Task: estimate the the study of doping limits (r2SCAN, against HSE06's band edges) result for orthorhombic BaTa6O16 (Amm2).
Answer: n-type doping limit below the conduction-band bottom 0.48 eV and p-type doping limit above the valence-band top 1.42 eV

Task: estimate the the study of doping limits (r2SCAN+rVV10, against HSE06's band edges) result for trigonal Cs12Mg11OsCl36 (P-31m).
Answer: n-type doping limit below the conduction-band bottom 4.18 eV

Task: estimate the the study of doping limits (r2SCAN+rVV10, against HSE06's band edges) result for Cs2Au2SnS4 (Fddd).
Answer: n-type doping limit below the conduction-band bottom 0.59 eV and p-type doping limit above the valence-band top 0.38 eV

Task: estimate the the study of doping limits (r2SCAN, against HSE06's band edges) result for B3As2P (Cc).
Answer: n-type doping limit below the conduction-band bottom -0.31 eV and p-type doping limit above the valence-band top -0.90 eV

Q: What does the study of doping limits (r2SCAN+rVV10, against HSE06's band edges) give for monoclinic BaBi2O4 (C2/m)?
A: The n-type doping limit below the conduction-band bottom is 0.57 eV.

Task: estimate the the study of doping limits (r2SCAN, against HSE06's band edges) result for tetragonal LiCu2AsS4 (I-4).
Answer: n-type doping limit below the conduction-band bottom 0.31 eV

Q: What does the study of doping limits (r2SCAN, against HSE06's band edges) give for BaHfSeS2 (Pnma)?
A: The n-type doping limit below the conduction-band bottom is -0.55 eV.

Task: estimate the the study of doping limits (r2SCAN+rVV10, against HSE06's band edges) result for orthorhombic ordered LiSrSb0.75As0.25 (Pmn21).
Answer: n-type doping limit below the conduction-band bottom -0.29 eV and p-type doping limit above the valence-band top -0.86 eV

Q: What does the study of doping limits (r2SCAN+rVV10, against HSE06's band edges) give for monoclinic Pb2MgSe3 (P21/m)?
A: The n-type doping limit below the conduction-band bottom is 0.23 eV and the p-type doping limit above the valence-band top is -0.74 eV.

Q: What does the study of doping limits (r2SCAN+rVV10, against HSE06's band edges) give for trigonal HgMo2Te4 (P-3m1)?
A: The n-type doping limit below the conduction-band bottom is -0.59 eV.

Task: estimate the the study of doping limits (r2SCAN, against HSE06's band edges) result for PbTi3O7 (P21/m).
Answer: n-type doping limit below the conduction-band bottom 0.48 eV and p-type doping limit above the valence-band top 0.81 eV

Q: What does the study of doping limits (r2SCAN+rVV10, against HSE06's band edges) give for CuAu-ordered In0.5Ga0.5Sb?
A: The n-type doping limit below the conduction-band bottom is -0.55 eV and the p-type doping limit above the valence-band top is -0.73 eV.

Task: estimate the the study of doping limits (r2SCAN, against HSE06's band edges) result for Y6WO12 (R-3).
Answer: n-type doping limit below the conduction-band bottom 0.60 eV and p-type doping limit above the valence-band top 1.24 eV

Task: estimate the the study of doping limits (r2SCAN+rVV10, against HSE06's band edges) result for orthorhombic DyAl3C3 (Pnma).
Answer: n-type doping limit below the conduction-band bottom -1.46 eV

Task: estimate the the study of doping limits (r2SCAN, against HSE06's band edges) result for Lu4Zr3O12 (P-1).
Answer: n-type doping limit below the conduction-band bottom 0.96 eV and p-type doping limit above the valence-band top 2.09 eV

Q: What does the study of doping limits (r2SCAN, against HSE06's band edges) give for monoclinic Mg2AlGe2P5 (P21)?
A: The n-type doping limit below the conduction-band bottom is 0.69 eV, the p-type doping limit above the valence-band top is 0.79 eV and the lower doping limit is 0.69 eV.

Task: estimate the the study of doping limits (r2SCAN+rVV10, against HSE06's band edges) result for orthorhombic AgGaTeSe (I212121).
Answer: n-type doping limit below the conduction-band bottom 0.45 eV and p-type doping limit above the valence-band top -0.07 eV

Q: What does the study of doping limits (r2SCAN+rVV10, against HSE06's band edges) give for rhombohedral K2O (R-3m)?
A: The n-type doping limit below the conduction-band bottom is -0.80 eV.

Task: estimate the the study of doping limits (r2SCAN+rVV10, against HSE06's band edges) result for tetragonal CsGaSb4Si2Se12 (I-42d).
Answer: n-type doping limit below the conduction-band bottom 1.30 eV, p-type doping limit above the valence-band top 1.23 eV and lower doping limit 1.23 eV

Q: What does the study of doping limits (r2SCAN+rVV10, against HSE06's band edges) give for rhombohedral AgAl5S8 (R-3m)?
A: The n-type doping limit below the conduction-band bottom is 0.72 eV, the p-type doping limit above the valence-band top is 0.47 eV and the lower doping limit is 0.47 eV.

Task: estimate the the study of doping limits (r2SCAN+rVV10, against HSE06's band edges) result for NaCu2ScSi2Se6 (C2).
Answer: n-type doping limit below the conduction-band bottom 1.21 eV

Task: estimate the the study of doping limits (r2SCAN, against HSE06's band edges) result for tetragonal MgGa2SiN4 (I-42m).
Answer: n-type doping limit below the conduction-band bottom 0.39 eV and p-type doping limit above the valence-band top 1.71 eV

Task: estimate the the study of doping limits (r2SCAN+rVV10, against HSE06's band edges) result for triclinic ordered Sn0.1Ge0.9 (P-1).
Answer: n-type doping limit below the conduction-band bottom -0.43 eV and p-type doping limit above the valence-band top -1.57 eV